DFT results

RuTi (space group No. 221), ruthenium-site chromium by RPBE on r2SCAN geometries (remark: not checked against measurements) => Cr impurity formation energy, referenced to bulk Cr and bulk Ru 1.17 eV
otherwise adsorbate-free AlSb(110) surface, reaction AsH2C(CH3)3(g) + CH3* → AsHC(CH3)3* + CH4(g) (exchange with a surface group; the molecule's H atom bonds to the surface group's C atom, and the rest of the molecule stays on the surface) at a surface Al atom, neighbouring Sb capped by H, 1.61 nm² simulation cell by transition-state theory on HSE06-D3(BJ)//r2SCAN+rVV10 (remark: not checked against measurements) => log10(k/s⁻¹) from the adsorbed state at 400 °C 3.2, log10(k/s⁻¹) from the adsorbed state at 550 °C 4.9, log10(k/s⁻¹) from the adsorbed state at 700 °C 6.1
clean (111) facet of bixbyite-structured Y2O3, surface Y atom (bonded to 5 O, and to F of the adsorbate; 1.2 Å below the adsorbate-free surface's top heavy atom) beside reacted hexafluoroacetylacetone (enol) (split into C5HF6O2 (on Y) and H (on O)), adsorption density 0.52 nm⁻² by r2SCAN ΔSCF on r2SCAN+rVV10 geometries (remark: its lab check passed, but had no case like this; other products may be lower; less sure for a transition metal in a compound) => Y 3d5/2 CLS relative to the substrate component 0.23 eV, Y 3d5/2 initial-state shift vs. the substrate line 0.19 eV, final-state contribution to the Y 3d5/2 core-level shift relative to the substrate peak 0.04 eV
bixbyite In2O3 (space group Ia-3), Er on In's site, C2-symmetric In site, charge +2, no free-carrier scattering by r2SCAN + T-matrix and Boltzmann transport (remark: this method missed its lab check on dopants that give free carriers; the defect's scattering is probably a little low) => κ_lat(300 K) at a defect concentration of 1×10¹⁷ cm⁻³ 13.4 W/mK, kL (300 K, defect conc. 1e18 cm⁻³) 13.4 W/mK, lattice thermal conductivity κl (300 K, 1e19 defects/cm³) 13.0 W/mK, lattice thermal conductivity (LTC) with 1 × 10^20 defects/cm^3 at T = 300 K 10.8 W/mK, kL (300 K, defect conc. 1e21 cm⁻³) 6.10 W/mK
ZnInGaO4 (space group No. 160), gallium-site iron, ordered supercell, q = 0, 5 unpaired spins, defect density 1e20 cm⁻³ by HSE06 (partly with r2SCAN force constants) + T-matrix and Boltzmann transport (remark: the same calculation in r2SCAN missed its lab check; leaves out scattering by the defect's spin or reorientation; the real, disordered material conducts heat much less well) => average inverse relaxation time for phonon-defect scattering at 1.5 THz (mass term only) 0.020 ns⁻¹
hydroxylated hexagonal La2O3(0001) with a surface OH concentration of 10.0 × 10¹⁴ cm⁻², Si atom (in C3H9Si; bonded to 3 C, and to O of the surface) of reacted SiMe3Cl (split into C3H9Si (on O) and Cl (on La)), adsorption density 0.83 nm⁻² by PBEsol ΔSCF on r2SCAN+rVV10 geometries (remark: its lab check passed, but had no case like this; one of several forms of this termination; the surface is metastable, as it has a lower form; other products may be lower; a little less sure, as it converged slowly) => Si 2p3/2 core-level binding energy (CLBE, from the surface's pre-adsorption vacuum level, aligned to one measured peak) 104.22 eV
α-AlF3(01-12) at its sixfold-coordinated site, reaction Al* + F* + H2(g) → AlH* + HF(g) at a top Al atom (originally bonded to 6 F), 1.92 nm² slab cell by rev-vdW-DF2//r2SCAN+rVV10 (remark: not checked against measurements) => energy change on ligand uptake 1.81 eV
amorphous indium gallium zinc oxide with an atomic ratio of In:Ga:Zn = 3:2:1, Ga atom (bonded to 4 O; 3.56 Å from the defect) at an O vacancy (charge +2; the missing O was bonded to 1 In, 1 Ga and 1 Zn; nearest metals Ga at 2.2 Å, In at 2.5 Å, Zn at 2.6 Å, In at 3.1 Å and Ga at 3.5 Å) by HSE06 on r2SCAN geometries (remark: such values missed their lab check; a learned potential made the glass; the sign means little, as η is near 1) => ⁷¹Ga quadrupolar coupling constant C_Q 21.5 MHz
N on O's site near the interface of amorphous HfO2 on amorphous InGa3Zn2O8, 5.5 Å into the amorphous HfO2 from interface 1, at a site bonded to 4 Hf by r2SCAN (remark: one site in one model; a metastable level in HSE06; includes a wider rearrangement of the stack; the same calculation in HSE06 missed its lab check) => Fermi level above the amorphous InGa3Zn2O8 VBM at which charge states +3 and +2 have equal formation energy 1.26 eV, Fermi level above the amorphous InGa3Zn2O8 VBM at which charge states +1 and 0 have equal formation energy 1.46 eV
C2H5* dissociation to C2H4* + H* at the (100) surface of rhodium by RPBE//rev-vdW-DF2 => activation barrier relative to the adsorbed reactant 0.30 eV
α-GaN, gallium-site lithium neighboring gallium-site magnesium, spin magnetic moments of 2 and 1 μB in charge states -1 and -2, respectively by HSE06 (remark: the pair isn't bound at some charges) => configuration-coordinate difference ΔQ between the q = -1 and q = -2 equilibrium geometries 1.81 amu^½ Å, max. atomic displacement, -1/-2 0.17 Å
[Sr(H3SiO4)(OH)(H2O)6] in aqueous solution, distorted dodecahedral, singlet, ligand bound by 1 OH, protonated at O ×2 and coordinated O; ligand, in any protonation state: silicate by ωB97M-V/SMD//B3LYP-D4 with no outer waters => Sr charge in Knizia's intrinsic atomic orbital scheme 1.79 e, intrinsic atomic orbital (IAO) charge of the H3SiO4 ligand -1.00 e, ⟨q_IAO⟩ of the H₂O ligands -0.02 e, hydroxide ligand IAO charge -0.69 e, maximum hydrogen IAO charge 0.423 e
ordered In0.25Al0.75P (space group No. 215), indium-site cerium, atomically ordered alloy by r2SCAN => number of unpaired spins in charge state +1 0.0, number of unpaired spins in charge state 0 1, μ_Ce in the PAW sphere at defect charge state q = 0 0.94 μ_B
α-cristobalite SiO2(101) slab with single (Q3) silanols at a coverage of 4.9 nm⁻², O atom (in C3NiO3; bonded to C; one of 3 alike) of the adsorbed product of the step Ni(CO)4 → Ni(CO)3* + CO, adsorption density 0.61 nm⁻² by r2SCAN on r2SCAN+rVV10 geometries (remark: the product may have lower forms) => O Bader charge (ground state) -1.18 e, q_Bader(O) with the core hole (hole charge included) -0.69 e, adsorbate Bader electron gain in the core-hole state (overstates charge transfer) 0.09, range of initial-state O 1s core-level shifts among like atoms (max − min) 0.17 eV
silicon dangling bond back-bonded to three silicon atoms near the interface of HfO2 with Si(001), 0.7 Å into the Si from interface 2, the lower (001) face of Si against HfO2, total charge 0, reaction: Si• + H2S → Si-SH + H by r2SCAN+rVV10 (remark: one path at one site in one model; the released atom ends up bonded, not free; not checked against measurements) => final-state energy relative to the isolated neutral dangling bond and gas-phase H2S -0.97 eV
cubic SrTiO3 (Pm-3m) doped with Cl on 2.08% of the O sites (1.0×10²¹ cm⁻³), neutral dopants in a periodic supercell, undoped r2SCAN lattice parameters, without SOC by HSE06 on r2SCAN geometries (remark: this method missed its lab check; forms that distort the whole host were lower) => theoretical band-gap change ΔEg for jellium electron doping of the pure host to the same carrier concentration 0.056 eV, conductivity effective mass of the undoped host with an equal electron concentration in jellium 0.682 m_0, unscreened Drude plasma energy with the dopants replaced by jellium at the same free-electron density 1.46 eV
SiO2 on the (001) surface of Si0.5Ge0.5 constrained in plane to the silicon lattice, Si atom (bonded to 1 O at 1.66 Å, 2 Si at 2.36 to 2.61 Å and 1 Ge at 2.40 Å; 1.4 Å from the defect's centre; 0.8 Å into the Si0.5Ge0.5 from the interface) at an O vacancy (charge 0; 0.4 Å into the Si0.5Ge0.5 from the interface) in a stack by HSE06 ΔSCF (remark: atoms' shifts narrowly missed their lab check; one small model of the interface; the alloy is an ordered stand-in; the frozen core made Si's shifts 12% too large in test molecules) => Si 2p core-level shift relative to the mean binding energy inside defect-free Si0.5Ge0.5 1.16 eV
amorphous Ga-Zn oxide (Ga:Zn = 1:5), Zn atom (bonded to 4 O; 3.43 Å from the defect) at an O vacancy (charge 0; the missing O was bonded to 1 Ga and 2 Zn; nearest metals Zn at 1.6 Å, Zn at 1.6 Å, Ga at 1.6 Å, Zn at 3.2 Å and Zn at 3.4 Å) by r2SCAN (remark: such values missed their lab check; a learned potential made the glass) => ⁶⁷Zn C_Q 21.8 MHz, ηQ 0.49
the W vacancy on Si-terminated C11b WSi2(101), ideal cut, lowest-energy termination by RPBE + transition-state theory with r2SCAN vibrations (remark: the same calculation in r2SCAN missed its lab check on pure metals' adatoms; a lower path may exist; a lower form of the defect may exist; may depend on the cell's size; may not be converged with the cell's size; uses lower magnetic states in which it wasn't relaxed; this ideal face wouldn't be stable in equilibrium) => log10 D_defect (cm²/s) at 300 °C, ⊥ [010] -31.5, log10 of the surface mass-transport diffusivity δD (cm³/s) at 100 °C across [010], stoichiometric crystal -69.6, log10 of the surface mass-transport diffusivity δD (cm³/s) at 300 °C across [010], stoichiometric crystal -47.7, log10 of the surface mass-transport diffusivity δD (cm³/s) at 400 °C across [010], stoichiometric crystal -41.6
CoCp(CO)2 adsorbed on Si0.5Ge0.5(100), with OH on each dimer's Si and H on its Ge, on alternate sides of the row, coverage 0.82 per nm², intact by r2SCAN+rVV10 (remark: one random arrangement of the alloy) => net Bader charge of the adsorbate 0.04 e, adsorption-induced change in vacuum level, ΔE_vac -0.35 eV
cyclopentadienyl overlayer on NiAl(100) (Al-terminated), slab cell with a surface area of 1.0 nm² by r2SCAN+rVV10//rev-vdW-DF2 (remark: not checked against measurements; a forced packing, past saturation) => average formation energy per adsorbate at a coverage of 5.0 nm⁻², relative to gas-phase CH4 and H2 5.83 eV, average formation energy per adsorbate at a coverage of 6.0 nm⁻², relative to gas-phase CH4 and H2 6.34 eV
second transition state in the aqueous oxidation of the Si-Si bond of SiH(SiH3)F-SiH3 (a cluster model of silicon) by H2O2 with F⁻, 3 further explicit waters, etchant at 1 mol/L, its parts already together, multistep oxidation; at this point: Si-O forms, Si-Si breaks, O-O breaks and 3 H transfers by ωB97M-V/SMD//B3LYP-D4 => Wiberg index of the scissile Si–Si bond to the leaving group 0.69, IAO partial charge of the central Si 0.92 e, leaving-silicon IAO charge 0.29 e
N on O's site with added H near the interface of amorphous Al2O3 on amorphous InGaZnO4, 6.5 Å into the amorphous InGaZnO4 from interface 1 by HSE06 (remark: one site in one model; includes a wider rearrangement of the stack; an unsure charge correction; its depth differs with its charge; the passivant doesn't stay bonded at the defect; not checked against measurements) => energy of reaction for passivation, atoms referenced to H2 molecules, Fermi energy at midgap of a-InGaZnO4 (negative = exothermic) -1.25 eV
a-La2O3/a-SiO2 interface with a nearby oxygen vacancy, d = 4.9 Å into a-La2O3 from interface 1, 4 La nearest neighbors, EF − EV(a-La2O3) = 0, O2-molecule chemical potential by HISS (remark: one site in one model; includes a wider rearrangement of the stack; the carrier is trapped on other atoms nearby; not converged with the cell's size; not checked against measurements) => formation energy, charge state -1 10.53 eV